DFT results

compound	case	method	remark	result
a-InGaZnO (In:Ga:Zn = 2:1:1)	Zn atom (bonded to 4 O at 1.93 to 1.99 Å), no defects, quench #1	LAK on r2SCAN geometries	such values missed their lab check; a learned potential made the glass	⁶⁷Zn NQCC (C_Q) 15.8 MHz
ligand-exchange intermediate for ZrCl4(g) + BH3(g) → ZrHCl3(g) + BH2Cl(g)	singlet state, old and new bonds both present	r2SCAN-D4//ωB97X-D3(BJ)	not checked against measurements	H_rel (298 K, separated reactants as zero) -80.0 kJ mol⁻¹
otherwise H-covered Si(001)-2×1	band of the symmetric Ge-H stretch of GeH3 bonded to Ge (one mode per cell) at the reacting site after the step GeH4(g) → GeH3* + H* (at the two atoms of one dimer (bare Si and bare Ge)), 2.4 nm² cell	DFT-PBEsol	the product may have lower forms	harm. freq. 2062 cm^-1
scission of CH3C(CH2)OH* into CH3C(CH)OH* and H* on Si-terminated MnP-type RhSi(011) (cell axes ordered b < a < c)	-	harmonic transition-state theory on RPBE//rev-vdW-DF2	-	log10(k_1/s⁻¹), forward step, T = 200 °C 8.1; log10(k_1/s⁻¹), forward step, T = 300 °C 9.0; log10(k_1/s⁻¹), forward step, T = 400 °C 9.6; base-10 logarithm of the per-site reverse rate constant in s⁻¹ at 300 °C and unit coverages 6.6; log10 of the probability of reaction per surface impingement from the gas at 300 °C -6.1
SiO2/4H-SiC (polar faces)	O atom (bonded to 1 Si at 1.53 Å; 0.0 Å from the defect's centre; 3.4 Å into the amorphous SiO2 from the interface at the Si face (0001) of 4H-SiC) at an O dangling bond (backed by one Si) (charge -1; 3.4 Å into the amorphous SiO2 from the interface at the Si face (0001) of 4H-SiC) in a stack	DFT-HSE06	one small model of the interface	ground-state IAO charge of O -1.03 e
Al/Rh-terminated RhAl(110) with adsorbed RhF3	-	r2SCAN+rVV10//rev-vdW-DF2	the same calculation in rev-vdW-DF2 missed its lab check on binding energies; some starts fell apart, so it may be short-lived	adsorption free energy in the harmonic approximation at 200 °C and 10 Pa -3.70 eV; adsorption free energy in the harmonic approximation at 300 °C and 10 Pa -3.41 eV; adsorption free energy in the harmonic approximation at 400 °C and 10 Pa -3.13 eV
adsorbed AlCl4 on Al-terminated Al3Ti(110)	-	RPBE//rev-vdW-DF2	the same calculation in rev-vdW-DF2 missed its lab check; some starts fell apart, so it may be short-lived	reaction energy of formation from solid aluminum, gaseous HCl and gaseous H2 -4.75 eV
bare (101) surface of anatase TiO2	ordered monolayer of the thiol C11H24OS (R-SH → RS* + H*, R = 11-hydroxyundecyl, H* on a surface anion)	rev-vdW-DF2	not checked against measurements; a small difference, which magnifies errors; at one density or more, protons moved, so the layer isn't quite the equation's product	reaction energy ΔE_r per molecule inserted into the monolayer (from 2.58 to 3.45 molecules/nm², negative if downhill) -1.5 eV; reaction energy ΔE_r per molecule inserted into the monolayer (from 3.45 to 5.17 molecules/nm², negative if downhill) -1.8 eV